Computed values

Formula  Symmetry  Case  measured  Theory  Remark  Result
GaMnSc2  P4/mmm  -  -  MACE-MPA-0 (machine-learned potential)  -  lowest q = 0 optical phonon frequency ν_opt (minus sign if imaginary) 123.1 cm⁻¹
Zn2AuCa2  Immm  -  -  PET-OMat-S (machine-learned potential)  -  enthalpy of formation -0.48 eV per atom
NbTa2SbO10  Cm  -  -  GGA-PBEsol  doubtful  electron effective mass m* 0.70 mₑ
Ti2NiTe4  C2/m  -  -  vdW-DF-C09  -  density of states N(E) averaged over approximately E_F ± 0.2 eV 0.595 states/eV per atom
Al4Te3O3  Cm  -  -  GGA-PBEsol  doubtful  m_h* (harmonic average over directions) 1.119 mₑ
BeHg3TeS3  Amm2  -  -  HSE  -  cell volume per atom 24.9 Å³/atom
Ag3GeF7  R3m  +1.5% uniaxial deformation along [11-20]  -  GGA-PBEsol  -  c 9.774 Å; D_calc 6.164 g/cm3; nearest-neighbor distance averaged over all atoms 2.048 Å; minimum distance from Ag to its nearest neighbors 2.389 Å; longest Ag–neighbour distance in the first coordination sphere 2.598 Å; mean transverse strain ε_trans -0.616 %
ordered Mg0.5Zn0.5PbTe2  I-4  -  -  TASK  -  m_h* (harmonic average over directions) 0.615 mₑ
NbSiSe  P4/nmm  -  -  rev-vdW-DF2  -  enthalpy of formation -0.67 eV per atom
La4RuAg2  C2/m  at 6 GPa  -  HSEsol+SOC  -  density of states N(E) averaged over approximately E_F ± 0.2 eV 0.540 states/eV per atom
Hf3Ru4Zn  R-3m  +3% biaxial strain in the (0001) plane, other dimensions held  -  r2SCAN+D3(BJ)-ATM  -  density of states N(E) averaged over approximately E_F ± 0.2 eV 0.483 states/eV per atom; strain energy 39.40 meV per atom; avg. in-plane stress (+ = tension) 12.39 GPa
ScSeF  C2/m  -  -  r2SCAN+D3(BJ)  -  enthalpy of formation -2.90 eV per atom
Cu4AlGa3O8  P1  -  -  r²SCAN  -  electron effective mass m* 0.61 mₑ
Zn6CTeCl6  P4/mmm  -  -  r²SCAN  -  R at 589 nm 19.06 %; n at 589 nm 2.417; extinction coefficient at 589 nm 0.519; n at 193 nm 1.868; extinction coefficient at 193 nm 1.333
CsAlSe2O8  P-3m1  at 8 GPa  -  HSE06+BSE  -  E_b (lowest direct exciton) 1.808 eV; R at 589 nm 6.917 %; n at 589 nm 1.714
Sr4NbSb3O14  Cm  -2% biaxial strain in the (001) plane  -  SevenNet-l3i5 (machine-learned potential)  -  strain energy 9.390 meV per atom; avg. in-plane stress (+ = tension) -5.306 GPa
C17H10FN3O2  P-1  -  -  rVV10  without LO-TO splitting  maximum zone-center phonon frequency (no LO-TO splitting) 3208 cm⁻¹
Y6As2SbBi3  C2/m  -4.5% uniaxial deformation along [100]  -  MS1  -  density of states N(E) averaged over approximately E_F ± 0.4 eV 0.151 states/eV per atom
GaKSiS4  I-4  ordered I-4 structure with 100% unlike-atom pairs  -  HSE  -  lattice parameter a 6.516 Å; c 8.324 Å; D_calc 2.492 g/cm3; nearest-neighbor distance averaged over all atoms 2.292 Å
rock-salt zinc oxide  Fm-3m  -1.5% uniaxial deformation along [111]  unstrained ZnO (P63mc): band gap 3.34 eV  r²SCAN  -  computed E_g^dir 2.957 eV
CsKCu2C4  P4/mmm  +1.5% biaxial strain in the (001) plane  -  PET-OMat-S (machine-learned potential)  -  strain energy 1.528 meV per atom; avg. in-plane stress (+ = tension) 0.618 GPa
FrCrTe2  R-3m  -  -  DD-r2SCANH  -  maximum atom-resolved spin moment 3.498 μ_B
C5H5FBrN  P21/m  -  -  HSE06+D3  -  computed E_g^dir 3.605 eV
Pd2Ge3  P63/mmc  -  -  HSE  -  cell volume per atom 17.5 Å³/atom
PbVF6  R-3m  -  -  HSE  -  cell volume per atom 13.3 Å³/atom
MgZnSn2As4  Fmm2  -  -  HSE  -  computed electronic band gap 0.59 eV
Ti3SnO8  P2  +1.5% uniaxial strain along [100], other dimensions held  -  r2SCANh  -  computed electronic band gap 3.67 eV
chlorine  Fmmm  -  -  HSE06+D3  -  computed electronic band gap 3.47 eV
MnBAsO  Pmc21  -  -  PBEsol+DMFT  -  largest long-lived d-shell local moment in the paramagnetic state 4.531 μ_B; instantaneous d-shell moment (maximum over sites) 4.586 μ_B
Sn2SbTeSe3  C2  -  -  v2-sregTM  -  computed electronic band gap 0.00 eV
Ti2SnSrO6  R3  -  -  r²SCAN  -  m_h* (harmonic average over directions) 1.005 mₑ; Voigt–Reuss–Hill shear modulus 40.12 GPa; E_Hill 102.1 GPa; C11 204.5 GPa; C12 93.78 GPa
Bi4Au3AgO8  Imm2  -  -  r²SCAN  -  m_h* (harmonic average over directions) 1.675 mₑ